Computed values

| Compound | Symmetry | System | Theory | Surface energy per unit area [J m-2] |
|---|---|---|---|---|
| HfTiAuCu | P4mm | (110) surface, 11.6 Å film | r2SCAN | 1.8 |